Calculated properties

formula	case	method	remark	energy relative to AbC AbbA stacking [meV per unit cell]	interlayer spacing between the facing atomic planes [Å]
a bilayer of GaSe-type GaInS2 (S-Ga-In-S from the bottom) on SnSe2 in AbC CaaC stacking	sites lettered from the bottom, anions in capitals, strained to a common lattice	optB86b-vdW	not checked against measurements; sensitive to the choice of valence shells	82.21	3.738